Calculations on Zn/Mo co-substituted Pca2₁ ZrO2 (Zn on 3.12% of cation sites, Mo on 3.12% of cation sites) (zero stress, one Zr30ZnMoO64 SQS supercell, coherent switching path through the t-phase) with LDA (remark: the same calculation in r2SCAN+rVV10 missed its lab check; real films switch at far lower fields) yield a forward intrinsic coercive field (maximum-slope estimate from the switching path) of 8.1 MV/cm and an intrinsic Ec from the steepest slope of the path (backward) of 8.1 MV/cm.
Calculations on La/Nb co-substituted Pca2₁ ZrO2 (La on 6.25% of cation sites, Nb on 6.25% of cation sites) (film orientation (001), biaxial strain +2%, one Zr28La2Nb2O64 SQS, switching path: uniform, polar ↔ spacer layer swap) with r2SCAN (remark: the same calculation in r2SCAN+rVV10 missed its lab check; real films switch at far lower fields) yield a forward intrinsic coercive field (maximum-slope estimate from the switching path) of 16.1 MV/cm and an intrinsic Ec from the steepest slope of the path (backward) of 20.3 MV/cm.
With r2SCAN+rVV10, we obtain for wurtzite Al0.67Sc0.33N in which Hf replaces 2.08% of the cations and C replaces 2.08% of the anions (zero stress, single Al31Sc16HfCN47 SQS, homogeneous polarization switching via the nonpolar h-BN-like phase) (remark: this method missed its lab check; real films switch at far lower fields) a forward intrinsic coercive field (maximum-slope estimate from the switching path) of 12.0 MV/cm and an intrinsic Ec from the steepest slope of the path (backward) of 11.0 MV/cm.
Calculations on Ba/W co-substituted Pca2₁ HfO2 (Ba on 3.12% of cation sites, W on 3.12% of cation sites) (zero external stress, single Hf30BaWO64 SQS cell, concerted ferroelectric switching by O migration across the cation layers via Pbcm) with PBEsol (remark: the same calculation in r2SCAN+rVV10 missed its lab check; real films switch at far lower fields) yield a forward intrinsic coercive field (maximum-slope estimate from the switching path) of 17.4 MV/cm and an intrinsic Ec from the steepest slope of the path (backward) of 20.1 MV/cm.
With r2SCAN, we obtain for polar Pca2₁ ZrO2 containing La on 6.25% of cation sites together with compensating O-site vacancies on 1.56% of O sites (Zr30La2O63 SQS (one configuration), (111) film strained biaxially by -1%, collective polarization reversal, anions crossing the cation planes, Pbcm-mediated) (remark: the same calculation in r2SCAN+rVV10 missed its lab check; real films switch at far lower fields) a forward intrinsic coercive field (maximum-slope estimate from the switching path) of 14.5 MV/cm and an intrinsic Ec from the steepest slope of the path (backward) of 13.9 MV/cm.
Calculations on layer-ordered wurtzite AlN with dopants filling adjoining basal planes in succession (Mg on 12.5% and Zr on 12.5% of all cation sites) (stress: 0, cell: Al36Mg6Zr6N48, polarization switching: homogeneous, path: via layered hexagonal) with r2SCAN+rVV10 (remark: this method missed its lab check; real films switch at far lower fields) yield a forward intrinsic coercive field (maximum-slope estimate from the switching path) of 25.9 MV/cm and an intrinsic Ec from the steepest slope of the path (backward) of 25.9 MV/cm.
With r2SCAN+rVV10, we obtain for polar orthorhombic (Pca21) Hf0.5Zr0.5O2 with Al on 6.25% of the cation sites and F on 3.12% of the anion sites (σ = 0, one Hf15Zr15Al2O62F2 SQS supercell, coherent polarization reversal with polar/spacer layer exchange) (remark: this method missed its lab check; another path to the same state is lower; real films switch at far lower fields) a forward intrinsic coercive field (maximum-slope estimate from the switching path) of 12.7 MV/cm and an intrinsic Ec from the steepest slope of the path (backward) of 9.2 MV/cm.
Calculations on polar Pca2₁ ZrO2 containing Zn on 3.12% of cation sites together with compensating O-site vacancies on 1.56% of O sites (biaxially strained (0%) (001) film, single Zr31ZnO63 SQS, coherent polarization reversal through the tetragonal structure) with r2SCAN (remark: the same calculation in r2SCAN+rVV10 missed its lab check; real films switch at far lower fields) yield a forward intrinsic coercive field (maximum-slope estimate from the switching path) of 8.0 MV/cm and an intrinsic Ec from the steepest slope of the path (backward) of 6.3 MV/cm.
With LDA, we obtain for polar orthorhombic (Pca21) HfO2 with Sc on 6.25% of the cation sites and compensating vacancies on 1.56% of the O sites ((001) film at -1% biaxial strain, one quasi-random Hf30Sc2O63 cell, uniform polarization reversal through the tetragonal structure) (remark: the same calculation in r2SCAN+rVV10 missed its lab check; real films switch at far lower fields) a forward intrinsic coercive field (maximum-slope estimate from the switching path) of 15.0 MV/cm and an intrinsic Ec from the steepest slope of the path (backward) of 14.3 MV/cm.
With r2SCAN, we obtain for Al/V co-substituted Pca2₁ ZrO2 (Al on 3.12% of cation sites, V on 3.12% of cation sites) (zero external stress, single Zr30AlVO64 SQS cell, concerted ferroelectric switching by O migration across the cation layers via Pbcm) (remark: the same calculation in r2SCAN+rVV10 missed its lab check; real films switch at far lower fields) a forward intrinsic coercive field (maximum-slope estimate from the switching path) of 13.6 MV/cm and an intrinsic Ec from the steepest slope of the path (backward) of 14.4 MV/cm.
Calculations on Ba/Mo co-substituted Pca2₁ ZrO2 (Ba on 3.12% of cation sites, Mo on 3.12% of cation sites) (zero external stress, single Zr30BaMoO64 SQS cell, concerted ferroelectric switching by O migration across the cation layers via Pbcm) with PBEsol (remark: the same calculation in r2SCAN+rVV10 missed its lab check; real films switch at far lower fields) yield a forward intrinsic coercive field (maximum-slope estimate from the switching path) of 13.8 MV/cm and an intrinsic Ec from the steepest slope of the path (backward) of 15.5 MV/cm.
With r2SCAN, we obtain for polar Pca2₁ Hf0.5Zr0.5O2 containing Ba on 6.25% of cation sites together with compensating O-site vacancies on 3.12% of O sites (Hf15Zr15Ba2O62 SQS (one configuration), (111) film strained biaxially by +2%, collective polarization reversal, anions crossing the cation planes, Pbcm-mediated) (remark: the same calculation in r2SCAN+rVV10 missed its lab check; the polar phase is strongly distorted; real films switch at far lower fields) a forward intrinsic coercive field (maximum-slope estimate from the switching path) of 14.6 MV/cm and an intrinsic Ec from the steepest slope of the path (backward) of 15.4 MV/cm.
Calculations on polar Pca2₁ HfO2 containing La on 6.25% of cation sites together with compensating O-site vacancies on 1.56% of O sites (biaxially strained (-3%) (001) film, single Hf30La2O63 SQS, coherent polarization reversal through the tetragonal structure) with r2SCAN (remark: the same calculation in r2SCAN+rVV10 missed its lab check; the tetragonal structure is distorted; real films switch at far lower fields) yield a forward intrinsic coercive field (maximum-slope estimate from the switching path) of 21.5 MV/cm and an intrinsic Ec from the steepest slope of the path (backward) of 12.6 MV/cm.
With r2SCAN, we obtain for polar orthorhombic (Pca21) ZrO2 with uncompensated vacancies on 3.12% of the O sites ((111) film at -2% biaxial strain, Zr32O62 cell, uniform polarization reversal through the tetragonal structure) (remark: the same calculation in r2SCAN+rVV10 missed its lab check; real films switch at far lower fields) a forward intrinsic coercive field (maximum-slope estimate from the switching path) of 9.2 MV/cm and an intrinsic Ec from the steepest slope of the path (backward) of 10.4 MV/cm.
With r2SCAN, we obtain for (Na, Ga)-codoped w-ZnO with Na on 4.17% and Ga on 4.17% of cation sites (zero stress, single Zn44Na2Ga2O48 SQS, homogeneous polarization switching via the nonpolar h-BN-like phase) (remark: the same calculation in r2SCAN+rVV10 missed its lab check; real films switch at far lower fields) a forward intrinsic coercive field (maximum-slope estimate from the switching path) of 18.3 MV/cm and an intrinsic Ec from the steepest slope of the path (backward) of 18.2 MV/cm.
With LDA, we obtain for Hf0.5Zr0.5O2 (Pca2₁) (Hf16Zr16O64 SQS (one configuration), (101) film strained biaxially by -1%, collective polarization reversal, anions crossing the cation planes, Pbcm-mediated) (remark: the same calculation in r2SCAN+rVV10 missed its lab check; real films switch at far lower fields) a forward intrinsic coercive field (maximum-slope estimate from the switching path) of 15.6 MV/cm and an intrinsic Ec from the steepest slope of the path (backward) of 15.7 MV/cm.
Calculations on polar Pca2₁ Hf0.5Zr0.5O2 containing Zn on 3.12% of cation sites together with compensating O-site vacancies on 1.56% of O sites (biaxially strained (0%) (111) film, single Zr16Hf15ZnO63 SQS, coherent polarization reversal through the tetragonal structure) with PBEsol (remark: the same calculation in r2SCAN+rVV10 missed its lab check; real films switch at far lower fields) yield a forward intrinsic coercive field (maximum-slope estimate from the switching path) of 10.8 MV/cm and an intrinsic Ec from the steepest slope of the path (backward) of 10.3 MV/cm.
With PBEsol, we obtain for polar Pca2₁ Hf0.75Zr0.25O2 containing Sr on 6.25% of cation sites together with compensating O-site vacancies on 3.12% of O sites (zero stress, one Hf23Zr7Sr2O62 SQS supercell, coherent switching path through the t-phase) (remark: the same calculation in r2SCAN+rVV10 missed its lab check; the tetragonal structure is distorted; real films switch at far lower fields) a forward intrinsic coercive field (maximum-slope estimate from the switching path) of 13.5 MV/cm and an intrinsic Ec from the steepest slope of the path (backward) of 8.3 MV/cm.
Calculations on wurtzite GaN with In on 16.7% of the cation sites ((0001) film at +3% biaxial strain, one quasi-random Ga40In8N48 cell, uniform polarization reversal through the layered hexagonal structure) with PBEsol (remark: the same calculation in r2SCAN+rVV10 missed its lab check; real films switch at far lower fields) yield a forward intrinsic coercive field (maximum-slope estimate from the switching path) of 31.8 MV/cm and an intrinsic Ec from the steepest slope of the path (backward) of 31.7 MV/cm.
With r2SCAN+rVV10, we obtain for wurtzite Zn0.67Mg0.33O with uncompensated vacancies on 4.17% of the O sites (stress-free, one quasi-random Zn32Mg16O46 cell, uniform polarization reversal through the layered hexagonal structure) (remark: this method missed its lab check; real films switch at far lower fields) a forward intrinsic coercive field (maximum-slope estimate from the switching path) of 11.1 MV/cm and an intrinsic Ec from the steepest slope of the path (backward) of 11.2 MV/cm.
With r2SCAN+rVV10, we obtain for polar Pca2₁ Hf0.5Zr0.5O2 containing Sr on 3.12% of cation sites together with compensating O-site vacancies on 1.56% of O sites (biaxially strained (0%) (111) film, single Zr16Hf15SrO63 SQS, coherent polarization reversal through the tetragonal structure) (remark: this method missed its lab check; real films switch at far lower fields) a forward intrinsic coercive field (maximum-slope estimate from the switching path) of 10.9 MV/cm and an intrinsic Ec from the steepest slope of the path (backward) of 8.4 MV/cm.
With r2SCAN, we obtain for polar orthorhombic Hf0.5Zr0.5O2 whose cation sites are 6.25% La and 3.12% Ce, with 1.56% of the O sites vacant to compensate (σ = 0, one Zr15Hf14La2CeO63 SQS supercell, coherent polarization reversal with polar/spacer layer exchange) (remark: the same calculation in r2SCAN+rVV10 missed its lab check; real films switch at far lower fields) a forward intrinsic coercive field (maximum-slope estimate from the switching path) of 9.6 MV/cm and an intrinsic Ec from the steepest slope of the path (backward) of 8.0 MV/cm.